Computed values

LAK on r²SCAN geometries run on amorphous InGaZnO4 (cooled at 270 K/ps), O atom (bonded to 1 In, 1 Ga and 1 Zn; to 1 In, 1 Ga and 2 Zn without the defect; 3.47 Å from the defect) at an O vacancy with one H 4.0 Å away (charge +1; as H on metal; the missing O was bonded to 1 In and 2 Zn; the metals nearest to the vacant site are Zn at 1.8 Å, In at 2.2 Å, Zn at 2.3 Å, In at 2.8 Å and Ga at 3.1 Å) (remark: such values missed their lab check; a learned potential made the glass; includes a lasting rearrangement of the glass) finished: ¹⁷O QCC (C_Q) = 3.56 MHz
r²SCAN + T-matrix run on c-BAs, B vacancy, defect charge of -3 (remark: not checked against measurements; a lower structure may have been missed; this charge state may not be the stable one) finished: lowest resonant phonon-scattering frequency, sharp or broad, from the scattering phase shifts = 5.0 THz
PBE0-D3(BJ) on r²SCAN+rVV10 geometries run on p-OSG (SiCOH) with 2 CH3 per 3 Si (cell composition Si27C18O45H54), reaction Si-CH3 + HBr → Si-Br + CH4 of one molecule with one Si-CH3 bond, one site picked for a low-lying TS, d(Si–C) = 1.84 Å, attacked Si bound to 3 O + 1 C, leaving C to 3 H + 1 Si, ∠Si–C–X = 111°, 111°, 111° (remark: barely checked against measurements; the glass is a bond-switching model; probably about 0.2 eV too low, to judge by coupled cluster on molecules) finished: energy of the activated complex relative to the free gas and the bare glass = 1.34 eV, activation energy relative to the molecule's lowest-energy state next to the bond = 1.78 eV
HSE06+D3(BJ) run on near-interface S vacancy complexed with 2 H atoms at a-HfO2/monolayer WS2, defect depth 1.5 Å from interface 1, host monolayer WS2 (remark: one site in one model; one charge is only metastable; this method missed its lab check) finished: -1/-2 transition energy above the valence-band top of single-layer WS2 = 2.29 eV